single Ir atom on suspended single-layer 1H-TaS$_2$ with one V_S in the top face, where it lands from above, in a periodic sheet of 47 atoms / rev-vdW-DF2 / work function of the atom-bearing side: 5.91 eV